Simulation summary

With DD-r²SCAN, we obtain for the V_{Al}-Ge_{Al} associate in α-alumina (in its lowest form at each charge) (remark: not checked against measurements) a transition level ε(−1/−2) measured from the VBM of 2.66 eV, a linear pressure coefficient of ε(-1/-2) − E_VBM of 4 meV/GPa and a pressure coefficient of EC − ε(-1/-2) of 46 meV/GPa.
With PBEsol on HSE06 geometries, we obtain for Hf on Y's site next to a vacancy of Y in cubic Y2O3 in Ia-3 (charge -1, spin 1/2, on the Y site with 6 O at a mean 2.28 Å and the Y site with 6 O at a mean 2.28 Å, about C1 symmetry, nucleus: Hf with 6 O at 1.98 to 2.27 Å, part of the defect, 5.67 Å from the atom with the most spin) (remark: this charge is never the stable one) a Voronoi spin population of the atom of 0.000 electrons.
Calculations on the band of the B-O stretch of O bonded to B and Si (one mode per cell) at the reacting site after the step O-H* + BCl3 → O-BCl2* + HCl on α-cristobalite SiO2(101) with 4.9 single silanols per nm² (1.6 nm² cell) with rev-vdW-DF2 (remark: the product may have lower forms) yield an average interatomic distance in the bonds that stretch of 1.342 Å.
Calculations on the 19 O atoms (those within 4 Å of the defect) at an O vacancy holding two H (charge 0; as two H on metals; the missing O was bonded to 3 In and 1 Zn; nearest metals In at 2.0 Å, In at 2.1 Å, Zn at 2.5 Å, In at 2.6 Å and Zn at 3.2 Å) in amorphous 2:1:3 indium-gallium-zinc oxide with r2SCAN meta-GGA (remark: not checked against measurements; a learned potential made the glass) yield a mean O 1s binding energy shift in the initial-state approximation, relative to the same atoms without the defect of 0.07 eV.
With r²SCAN on r²SCAN+rVV10 geometries, we obtain for a surface F atom (bonded to 2 Zn, and to In of the adsorbate; 0.1 Å below the adsorbate-free surface's top heavy atom) beside reacted InMe3 (split into C2H6In (on F and O) and CH3 (on Zn)) on fluorinated wurtzite ZnO(10-10), with 11.9 F per nm² (coverage 0.75 per nm²) (remark: the surface is metastable, as it has a lower form; other products may be lower) a F Bader charge (ground state) of -0.79 e and a Bader charge on F in the core-hole state, including the charge of the hole of -0.04 e.
Calculations on gaseous ScH(tBu)2 (name: bis(tert-butyl)hydridoscandium) with PBE0-D3(BJ)//ωB97X-D3(BJ) (remark: not checked against measurements) yield a vertical ionization potential of 7.13 eV, an adiabatic IE of 6.53 eV, an AEA with rearrangement upon electron attachment of 0.53 eV and a VDE of the rearranged anion of 0.88 eV.
Calculations on boron trapped by the tantalum vacancy in tantalum hemicarbide (Ta2C) in No. 164 (B next to 1 C and 4 Ta) with r2SCAN meta-GGA yield a q_Bader(B) of -0.85 e and a Bader atomic volume of boron of 12.7 Å³.
With r2SCAN meta-GGA, we obtain for an O atom (bonded to 2 In and 1 Ga; 2.44 Å from the defect) at interstitial H (charge -1; as a hydroxyl; nearest metals In at 2.5 Å, In at 2.5 Å, In at 2.6 Å, In at 2.8 Å and Ga at 3.0 Å) in amorphous indium gallium oxide with an atomic In:Ga ratio of 1:1 (remark: not checked against measurements; a learned potential made the glass; metals trap two of the electrons, and in HSE06 such forms are almost never as stable as charge +1; includes a lasting rearrangement of the glass; without the cell's charged background, about 0.2 eV higher per unit of positive charge; with the core hole its sign may differ) an initial-state O 1s binding energy relative to the average for oxygen in the defect-free film of -0.74 eV and a defect-induced initial-state shift in the O 1s binding energy of the same atom of 0.10 eV.
With RPBE, we obtain for interfacial N at coincident Mo(110)/Ti(0001) (one solute atom per 1.05 nm², matched at 15:14 surface cells, rotated by 0.4°, Ti strained by 1.4% and -0.6%) (remark: the same calculation in r2SCAN missed its lab check; an idealized interface, with no sites tried inside the Ti; the partner has distorted; the host has moments that may be an artifact) a free-surface minus interface segregation energy per solute atom (Rice-Wang, negative = embrittling), with the solute on the Ti fracture surface of 0.00 eV.
Calculations on non-polar orthorhombic Hf0.5Zr0.5O2 (space group Pbcn) co-doped with 12.5 cat.% Sc and 6.25 cat.% W (stress-free, one quasi-random Hf13Zr13Sc4W2O64 cell) with r²SCAN+rVV10 (remark: not checked against measurements) yield an energy relative to the polar orthorhombic Pca2_1 phase of 49.6 meV per formula unit.
Calculations on solid Mg2(hmds)2(C7H12N3)2 (C7H12N3 has SMILES C1CN=C2[N-]CCCN2C1) (molecular crystal, space group Pbca, 4 formula units per primitive cell, an ordered model of a disordered crystal) with rev-vdW-DF2 yield an average Mg–N bond length of 2.095 Å, a mean bridged Mg···Mg interatomic distance of 2.908 Å, a min. intermol. H-H dist. of 2.06 Å, a closest approach of carbon and hydrogen atoms in different molecules of 2.74 Å, a closest approach of nitrogen and hydrogen atoms in different molecules of 2.90 Å and a closest approach of magnesium and carbon atoms in different molecules of 4.21 Å.
With RPBE ΔSCF on r²SCAN+rVV10 geometries, we obtain for a C atom (bonded to H, O and 2 C) of intact adsorbed AlMe2(OiPr) on adsorbate-free Cu (111) facet (coverage 0.67 per nm²) (remark: not checked against measurements) a core-level C 1s binding-energy shift (relative to C bonded to H, O and 2 C in gaseous AlMe2(OiPr), after adding the adsorbate-free surface's work function) of -1.06 eV.
Calculations on the O_{As}-N_{As} associate in zinc-blende gallium arsenide in No. 216 (charge 0, spin 1/2, about Cs symmetry, nucleus: N with 4 Ga at 2.03 to 2.07 Å, part of the defect, 2.07 Å from the atom with the most spin) with PBEsol on HSE06 geometries (remark: this charge is never the stable one) yield an a_iso(¹⁴N) of 30.4 MHz, an axial part b of the ¹⁴N hyperfine interaction (A∥ = a_iso + 2b) of 3.14 MHz, a ¹⁴N quadrupole coupling constant e²qQ/h of -0.27 MHz and a Voronoi spin population of the atom of 0.077 electrons.
Calculations on an O atom (neighbours In at 2.05 Å (which has 5 O), In at 2.07 Å (5 O), In at 2.09 Å (6 O)) in In2O3 in the amorphous phase (defect-free, quenched sample 6, 1 eV broadening, energy scale calibrated to ZnO's measured peak) with r²SCAN with half a core hole (remark: such values missed their lab check; a learned potential made the glass) yield an E_onset (O K-edge, σ = 0.25 Mb) of 531.35 eV, a spectral centroid Ec of the oxygen K-edge absorption in the range 528 to 548 eV of 538.69 eV, an O K-edge XAS peak position (1st of 3 peaks) of 533.6 eV, an O K-edge absorption peak energy (2nd of 3 peaks) of 539.8 eV and an O K-edge photoabsorption peak location (no. 3 of 3) of 545.7 eV.
Calculations on the second transition state in the aqueous cleavage of the Ge-O bond of Ge(OH)3-OSiH3 (a cluster model of SiGe's oxide) by acid hydrolysis with H3O⁺ (no further explicit waters, etchant at 1 mol/L, associative path; at this point: Ge-O breaks) with ωB97M-V/SMD//B3LYP-D4 (remark: the vibrations don't confirm a saddle) yield a q_IAO(central Ge) of 1.84 e and an intrinsic atomic orbital (IAO) charge of the departing oxygen of -0.88 e.
With r²SCAN+rVV10//rev-vdW-DF2, we obtain for CCHCHC adsorbed on the Al-terminated Ni2Al3(10-11) surface (remark: the same calculation in rev-vdW-DF2 missed its lab check) a reaction energy of formation from gaseous CH4 and gaseous H2 of 4.98 eV.
With detailed balance with unit sticking on r²SCAN+rVV10//rev-vdW-DF2, we obtain for Mo((CH3)3CN)2(N(CH3)2)2 adsorbed on Si-terminated Mo3Si(110) (remark: the same calculation in rev-vdW-DF2 missed its lab check on binding energies) a log₁₀ of the desorption rate coefficient in s⁻¹ at 200 °C of -13.0, a log₁₀ of the desorption rate coefficient in s⁻¹ at 300 °C of -6.6 and a log₁₀ of the desorption rate coefficient in s⁻¹ at 400 °C of -2.1.
Calculations on Rh(C2H4)2(acac)* on Rh(111) with 5.7 pre-adsorbed NH* per nm² (1.57 nm² cell, acac: acetylacetonate) with RPBE//rev-vdW-DF2 (remark: the same calculation in rev-vdW-DF2 missed its lab check on clean surfaces) yield an adsorption energy E_ads (negative = bound) of 0.39 eV.
With DFT (PBEsol), we obtain for a single silver adatom on tantalum (110) subjected to 3% in-plane biaxial compression (remark: the same calculation in r2SCAN+rVV10 missed its lab check on metal adatoms) an E_ads (vs. isolated atom, negative = bound) of -3.386 eV.
With PBEsol on HSE06 geometries, we obtain for Ga on Si's site in 3C-SiC in F-43m (3C polytype, charge 0, spin 1/2, about C3v symmetry, nucleus: Ga with 4 C at 1.98 to 2.11 Å, part of the defect, 2.11 Å from the atom with the most spin) (remark: the isotropic part lacks core polarization) an A_iso(⁶⁹Ga) of -41.9 MHz and a b(⁶⁹Ga) (axial hf term, A∥ = a + 2b) of 17.8 MHz.
With r²SCAN+rVV10 on rescaled rev-vdW-DF2 geometries, we obtain for Ni in place of one Mo atom 5.2 Å below the Mo(111) surface (remark: the same calculation in rev-vdW-DF2 missed its lab check on pure metals) a Ni-for-Mo replacement energy (reference states: ferromagnetic solid for Ni, elemental solid for Mo) of 1.20 eV.
Calculations on an ordered monolayer of C6H6O (R-OH → RO* + H*, R = phenyl, H* on a surface anion) on clean GaN(10-10) (4.06 molecules per nm², 2 per cell) with BEEF-vdW on rev-vdW-DF2 geometries (remark: not checked against measurements) yield a reaction energy per molecule relative to the uncoated surface and gas-phase molecules (negative = favorable) of -2.44 eV.
With r²SCAN+rVV10, we obtain for one Kr atom in HfAl2O5 glass (remark: not checked against measurements; a learned potential made the glass; in some cells one of the path's saddles is unconfirmed, so the barrier may be too low, or a lower path may be missing, or counted from a lower form of the glass) a median migration energy Em of 5 model cells (deepest site to the peak of the lowest-barrier path across the glass) of 4.31 eV and a diffusion barrier including zero-point energy, from the lowest-energy site to the top of the easiest path through the glass (median over 5 cells) of 4.31 eV.
Calculations on the gas-phase protolysis WClF5 + HCl → WCl2F4 + HF with r²SCAN-D4//ωB97X-D3(BJ) (remark: the same calculation in ωB97M-V missed its lab check on transition metals' reaction enthalpies) yield an enthalpy of reaction at 298 K of 35.5 kJ/mol.